- Al2MgSe3Te [P1]: r2SCAN+rVV10 second-order elastic constant C11 54.8 GPa, second-order elastic constant C12 25.1 GPa, second-order elastic constant C13 33.2 GPa, second-order elastic constant C22 54.6 GPa, second-order elastic constant C23 32.6 GPa, second-order elastic constant C33 53.0 GPa
- Ba8PtGa2 [C2/m]: r2SCAN+rVV10 second-order elastic constant C11 16.6 GPa, second-order elastic constant C12 10.3 GPa, second-order elastic constant C13 7.8 GPa, second-order elastic constant C22 23.5 GPa, second-order elastic constant C23 9.9 GPa, second-order elastic constant C33 16.3 GPa
- Na2ReCl6 [R-3]: r2SCAN+rVV10 second-order elastic constant C15 -2.5 GPa
- La2O7Ti2 [C2/m]: r²SCAN second-order elastic constant C46 23.9 GPa
- beta-O7Si2Y2 [C2/m]: r²SCAN second-order elastic constant C44 79.8 GPa, second-order elastic constant C55 85.7 GPa, second-order elastic constant C66 53.9 GPa, second-order elastic constant C15 -21.1 GPa, second-order elastic constant C25 41.2 GPa, second-order elastic constant C35 14.1 GPa
- Mg3Zr13 [Amm2]: r²SCAN second-order elastic constant C44 39.3 GPa, second-order elastic constant C55 25.0 GPa, second-order elastic constant C66 30.2 GPa
- GaMg2O6Sb [R3]: r²SCAN second-order elastic constant C11 330 GPa, second-order elastic constant C12 129 GPa, second-order elastic constant C13 107 GPa, second-order elastic constant C33 312 GPa, second-order elastic constant C44 91.6 GPa, second-order elastic constant C14 14.2 GPa
- YMnC2 [Cmcm]: r²SCAN second-order elastic constant C44 66.4 GPa, second-order elastic constant C55 157 GPa, second-order elastic constant C66 96.1 GPa
- CoF12Sb2 [P-1]: r2SCAN+U+rVV10 second-order elastic constant C44 21.4 GPa, second-order elastic constant C55 22.5 GPa, second-order elastic constant C66 18.1 GPa, second-order elastic constant C14 -5.5 GPa, second-order elastic constant C15 -2.0 GPa, second-order elastic constant C16 1.1 GPa
- Ge6InTe8 [R-3]: r2SCAN+rVV10 second-order elastic constant C15 1.5 GPa
- Cu6ScY2 [P6/mmm]: r²SCAN second-order elastic constant C11 147 GPa, second-order elastic constant C12 103 GPa, second-order elastic constant C13 64.4 GPa, second-order elastic constant C33 96.5 GPa, second-order elastic constant C44 17.8 GPa
- AsF6H3O [P-1]: r2SCAN+rVV10 second-order elastic constant C45 3.7 GPa, second-order elastic constant C46 -1.2 GPa, second-order elastic constant C56 -0.6 GPa
- ZrF4·3H2O [P-1]: r2SCAN+rVV10 second-order elastic constant C11 65.5 GPa, second-order elastic constant C12 14.3 GPa, second-order elastic constant C13 34.2 GPa, second-order elastic constant C22 59.4 GPa, second-order elastic constant C23 51.7 GPa, second-order elastic constant C33 101 GPa
- La3S8Y5 [R-3m]: r²SCAN second-order elastic constant C11 150 GPa, second-order elastic constant C12 48.3 GPa, second-order elastic constant C13 79.2 GPa, second-order elastic constant C33 123 GPa, second-order elastic constant C44 73.8 GPa, second-order elastic constant C14 -33.0 GPa
- C10H10CdCl2N2 [P2_1/c]: r2SCAN+rVV10 second-order elastic constant C46 1.9 GPa
- GeLa6Zn [I4/mmm]: r²SCAN (remark: elastically unstable) second-order elastic constant C11 54.3 GPa, second-order elastic constant C12 39.6 GPa, second-order elastic constant C13 29.2 GPa, second-order elastic constant C33 51.8 GPa, second-order elastic constant C44 20.9 GPa, second-order elastic constant C66 -3.7 GPa
- C10H8Cl2HgN2S2 [C2/c]: r2SCAN+rVV10 second-order elastic constant C11 22.2 GPa, second-order elastic constant C12 4.5 GPa, second-order elastic constant C13 6.2 GPa, second-order elastic constant C22 15.4 GPa, second-order elastic constant C23 12.6 GPa, second-order elastic constant C33 22.4 GPa
- BaCa4Co2N4 [P4/ncc]: r²SCAN second-order elastic constant C11 111 GPa, second-order elastic constant C12 46.0 GPa, second-order elastic constant C13 43.3 GPa, second-order elastic constant C33 155 GPa, second-order elastic constant C44 29.5 GPa, second-order elastic constant C66 38.0 GPa
- Cl3Dy [Cmcm]: r2SCAN+rVV10 second-order elastic constant C11 102 GPa, second-order elastic constant C12 17.0 GPa, second-order elastic constant C13 38.2 GPa, second-order elastic constant C22 29.0 GPa, second-order elastic constant C23 10.2 GPa, second-order elastic constant C33 90.4 GPa
- CeCl6Cs2Na [Fm-3m]: r2SCAN+U second-order elastic constant C11 41.5 GPa, second-order elastic constant C12 9.6 GPa, second-order elastic constant C44 8.4 GPa
- Al4Ir5Mg [P4/mmm]: r²SCAN second-order elastic constant C11 412 GPa, second-order elastic constant C12 143 GPa, second-order elastic constant C13 137 GPa, second-order elastic constant C33 376 GPa, second-order elastic constant C44 137 GPa, second-order elastic constant C66 139 GPa
- Mg12RhZn6 [R-3]: r²SCAN second-order elastic constant C11 100 GPa, second-order elastic constant C12 43.1 GPa, second-order elastic constant C13 27.6 GPa, second-order elastic constant C33 91.0 GPa, second-order elastic constant C44 17.4 GPa, second-order elastic constant C14 4.6 GPa
- AlBaGaSr [Amm2]: r²SCAN second-order elastic constant C11 71.2 GPa, second-order elastic constant C12 9.1 GPa, second-order elastic constant C13 17.5 GPa, second-order elastic constant C22 49.4 GPa, second-order elastic constant C23 22.3 GPa, second-order elastic constant C33 23.6 GPa
- Cl6CrIn [C2]: r2SCAN+U+rVV10 second-order elastic constant C46 -0.9 GPa
- SrLaMg2Co [P4/mmm]: r²SCAN second-order elastic constant C11 68.9 GPa, second-order elastic constant C12 5.3 GPa, second-order elastic constant C13 15.9 GPa, second-order elastic constant C33 109 GPa, second-order elastic constant C44 21.4 GPa, second-order elastic constant C66 12.5 GPa
- Mg3Sc4Zr [P4/mmm]: r²SCAN second-order elastic constant C11 107 GPa, second-order elastic constant C12 11.2 GPa, second-order elastic constant C13 48.5 GPa, second-order elastic constant C33 65.7 GPa, second-order elastic constant C44 58.0 GPa, second-order elastic constant C66 20.2 GPa
- Bi2O11Te4 [P2_1/c]: r²SCAN second-order elastic constant C46 4.8 GPa
- F3Mn [C2/c]: r2SCAN+U second-order elastic constant C46 -4.9 GPa
- B2NaO5Sc [P2_1/c]: r²SCAN second-order elastic constant C46 11.3 GPa
- BaFeCr2O8 [C2/m]: r2SCAN+U second-order elastic constant C11 54.8 GPa, second-order elastic constant C12 29.0 GPa, second-order elastic constant C13 18.3 GPa, second-order elastic constant C22 134 GPa, second-order elastic constant C23 58.3 GPa, second-order elastic constant C33 95.9 GPa
- Ca2CuO8P2 [P-1]: r²SCAN second-order elastic constant C11 134 GPa, second-order elastic constant C12 50.2 GPa, second-order elastic constant C13 61.6 GPa, second-order elastic constant C22 115 GPa, second-order elastic constant C23 43.1 GPa, second-order elastic constant C33 121 GPa
- CoPSe [Pca21]: r²SCAN second-order elastic constant C11 347 GPa, second-order elastic constant C12 43.1 GPa, second-order elastic constant C13 42.3 GPa, second-order elastic constant C22 327 GPa, second-order elastic constant C23 38.8 GPa, second-order elastic constant C33 354 GPa